First-principles data

Compound & Space group & Case & Functional & Remark & Result \\
\hline
HfS2 & P-3m1 & 1T polytype, in shear on (0001) along [1-100], other stresses relaxed & optB88-vdW & the same calculation in r2SCAN+rVV10 missed its lab check; the indices depend on the axes' setting, which may be turned 180° about c from the usual one & ideal shear strength τ$_{max}$ (first peak of true stress vs. strain) 0.44 GPa \\
AlN & P63mc & ordered alloy with B on 1 of 2 Al sites, wurtzite structure, neutral AlBN2 cell of symmetry Cm, B fills whole (0001) planes, in shear on (10-10) along [-12-10], other stresses relaxed & RPBE & not checked against measurements; the cell distorts with no load, and only one orientation of that was followed; B has broken a bond, so the cell is no longer wurtzite; earlier instabilities weren't tested & ideal shear strength τ$_{max}$ (first peak of true stress vs. strain) 6.73 GPa; engineering shear strain at peak shear stress 15 %; relative change in theoretical shear strength compared with the undoped material -62.6 % \\
zinc sulfide & F$\bar{4}$3m, No. 216 & pure shear stress on the (111) plane in the [11$\bar{2}$] direction & DFT-PBEsol & the same calculation in r2SCAN missed its lab check; another distortion may set in much earlier & ideal shear strength τ$_{max}$ (first peak of true stress vs. strain) 5.50 GPa \\
boron arsenide & F$\bar{4}$3m, No. 216 & pure shear stress on the (111) plane in the [1$\bar{1}$0] direction & DFT-PBEsol & the same calculation in r2SCAN missed its lab check & ideal shear strength τ$_{max}$ (first peak of true stress vs. strain) 20.1 GPa \\